Computed values

DFT-r2SCAN predicts that Li6 O7 Zr2 (#15) has a lattice vibrational free energy at 50 K of 69 meV per atom, a lattice vibrational free energy at 100 K of 68 meV per atom, a lattice vibrational free energy at 200 K of 61 meV per atom, a lattice vibrational free energy at 298 K of 47 meV per atom, a lattice vibrational free energy at 600 K of -31 meV per atom and a lattice vibrational free energy at 1000 K of -190 meV per atom.

DFT-r2SCAN predicts that As1 Cr1 O1 Si1 (#26) has a lattice vibrational free energy at 50 K of 56 meV per atom, a lattice vibrational free energy at 100 K of 54 meV per atom, a lattice vibrational free energy at 200 K of 42 meV per atom, a lattice vibrational free energy at 298 K of 21 meV per atom, a lattice vibrational free energy at 600 K of -79 meV per atom and a lattice vibrational free energy at 1000 K of -269 meV per atom.

r2SCAN+rVV10 gives Ba2 Sb2 Zn1 (#36) a lattice vibrational free energy at 50 K of 16 meV per atom, a lattice vibrational free energy at 100 K of 8 meV per atom, a lattice vibrational free energy at 200 K of -23 meV per atom, a lattice vibrational free energy at 298 K of -67 meV per atom, a lattice vibrational free energy at 600 K of -244 meV per atom and a lattice vibrational free energy at 1000 K of -539 meV per atom.

DFT-r2SCAN predicts that Cl15 Ni1 Zr6 (#229) has a lattice vibrational free energy at 50 K of 32 meV per atom, a lattice vibrational free energy at 100 K of 28 meV per atom, a lattice vibrational free energy at 200 K of 10 meV per atom, a lattice vibrational free energy at 298 K of -19 meV per atom, a lattice vibrational free energy at 600 K of -152 meV per atom and a lattice vibrational free energy at 1000 K of -387 meV per atom.

DFT-r2SCAN predicts that NiCN2 (P63/mmc) has a lattice vibrational free energy at 50 K of 106 meV per atom, a lattice vibrational free energy at 100 K of 105 meV per atom, a lattice vibrational free energy at 200 K of 98 meV per atom, a lattice vibrational free energy at 298 K of 85 meV per atom, a lattice vibrational free energy at 600 K of 15 meV per atom and a lattice vibrational free energy at 1000 K of -128 meV per atom.

r2SCAN+rVV10 gives aluminum thiophosphate (AlPS<sub>4</sub>) (#112) a lattice vibrational free energy at 50 K of 54 meV per atom, a lattice vibrational free energy at 100 K of 50 meV per atom, a lattice vibrational free energy at 200 K of 36 meV per atom, a lattice vibrational free energy at 298 K of 13 meV per atom, a lattice vibrational free energy at 600 K of -94 meV per atom and a lattice vibrational free energy at 1000 K of -294 meV per atom.

DFT-r2SCAN predicts that H2 O12 S3 Th1 (#2) has a lattice vibrational free energy at 50 K of 118 meV per atom, a lattice vibrational free energy at 100 K of 116 meV per atom, a lattice vibrational free energy at 200 K of 107 meV per atom, a lattice vibrational free energy at 298 K of 93 meV per atom, a lattice vibrational free energy at 600 K of 19 meV per atom and a lattice vibrational free energy at 1000 K of -125 meV per atom.

DFT-r2SCAN predicts that Al1 La3 Mg1 S7 (#173) has a lattice vibrational free energy at 50 K of 38 meV per atom, a lattice vibrational free energy at 100 K of 35 meV per atom, a lattice vibrational free energy at 200 K of 19 meV per atom, a lattice vibrational free energy at 298 K of -7 meV per atom, a lattice vibrational free energy at 600 K of -129 meV per atom and a lattice vibrational free energy at 1000 K of -349 meV per atom.

DFT-r2SCAN gives Ba2 F6 O1 Ti1 (#9) a lattice vibrational free energy at 50 K of 47 meV per atom, a lattice vibrational free energy at 100 K of 44 meV per atom, a lattice vibrational free energy at 200 K of 29 meV per atom, a lattice vibrational free energy at 298 K of 5 meV per atom, a lattice vibrational free energy at 600 K of -109 meV per atom and a lattice vibrational free energy at 1000 K of -318 meV per atom.

r2SCAN+rVV10 predicts that Ca(N<sub>3</sub>)<sub>2</sub>·2H<sub>2</sub>O (#14) has a lattice vibrational free energy at 50 K of 165 meV per atom, a lattice vibrational free energy at 100 K of 164 meV per atom, a lattice vibrational free energy at 200 K of 157 meV per atom, a lattice vibrational free energy at 298 K of 144 meV per atom, a lattice vibrational free energy at 600 K of 80 meV per atom and a lattice vibrational free energy at 1000 K of -49 meV per atom.

DFT-r2SCAN gives gold(III) fluoride (AuF<sub>3</sub>) (#167) a lattice vibrational free energy at 50 K of 38 meV per atom, a lattice vibrational free energy at 100 K of 35 meV per atom, a lattice vibrational free energy at 200 K of 17 meV per atom, a lattice vibrational free energy at 298 K of -11 meV per atom, a lattice vibrational free energy at 600 K of -138 meV per atom and a lattice vibrational free energy at 1000 K of -364 meV per atom.

DFT-r2SCAN gives Mn1 S2 Se2 V2 (#12) a lattice vibrational free energy at 50 K of 36 meV per atom, a lattice vibrational free energy at 100 K of 34 meV per atom, a lattice vibrational free energy at 200 K of 18 meV per atom, a lattice vibrational free energy at 298 K of -7 meV per atom, a lattice vibrational free energy at 600 K of -128 meV per atom and a lattice vibrational free energy at 1000 K of -347 meV per atom.

DFT-r2SCAN gives Al1 Ba2 O6 Ru1 (#225) a lattice vibrational free energy at 50 K of 60 meV per atom, a lattice vibrational free energy at 100 K of 59 meV per atom, a lattice vibrational free energy at 200 K of 50 meV per atom, a lattice vibrational free energy at 298 K of 34 meV per atom, a lattice vibrational free energy at 600 K of -55 meV per atom and a lattice vibrational free energy at 1000 K of -229 meV per atom.

r2SCAN+U predicts that Co1 Cr4 O8 Zn1 (#216) has a lattice vibrational free energy at 50 K of 75 meV per atom, a lattice vibrational free energy at 100 K of 74 meV per atom, a lattice vibrational free energy at 200 K of 69 meV per atom, a lattice vibrational free energy at 298 K of 56 meV per atom, a lattice vibrational free energy at 600 K of -15 meV per atom and a lattice vibrational free energy at 1000 K of -165 meV per atom.

DFT-r2SCAN gives rhabdophane-type lanthanum phosphate a lattice vibrational free energy at 50 K of 84 meV per atom, a lattice vibrational free energy at 100 K of 83 meV per atom, a lattice vibrational free energy at 200 K of 73 meV per atom, a lattice vibrational free energy at 298 K of 57 meV per atom, a lattice vibrational free energy at 600 K of -26 meV per atom and a lattice vibrational free energy at 1000 K of -188 meV per atom.

r2SCAN+U gives Mn1 Ni2 O8 Pt1 (#10) a lattice vibrational free energy at 50 K of 72 meV per atom, a lattice vibrational free energy at 100 K of 71 meV per atom, a lattice vibrational free energy at 200 K of 65 meV per atom, a lattice vibrational free energy at 298 K of 51 meV per atom, a lattice vibrational free energy at 600 K of -25 meV per atom and a lattice vibrational free energy at 1000 K of -180 meV per atom.